Calculated properties

When a two-dimensional (2D) nanosheet of rhombohedral SnZnSe₂ (No. 160) (1 layer) is calculated with PBE+D3(BJ) (remark: doubtful), the electron effective mass m* is 0.44 m₀.
When orthorhombic Si₃C₂Ge (No. 20) is calculated with DFT (PBE), the electron effective mass m* is 0.24 m₀.
We ran DFT (PBE) on Ca12N4As3P (Pm) and found that its electron effective mass m* is 0.37 m₀.
When monoclinic Sc₃In₂AlN₆ (No. 10) is calculated with DFT (PBEsol) (remark: doubtful), the electron effective mass m* is 0.28 m₀.